- clean tantalum (110) surface, ordered monolayer of the thiol C12H26S (R-SH → RS* + ½ H2, R = dodecyl), surface density 3.72 molecules per nm², 2 in each cell: rev-vdW-DF2 (remark: not checked against measurements) reaction energy per molecule (from the uncoated surface and the gas, negative if favourable) -3.73 eV, reaction energy per area (from the uncoated surface and the gas, negative if favourable) -13.9 eV/nm², work function of the uncoated surface 5.06 eV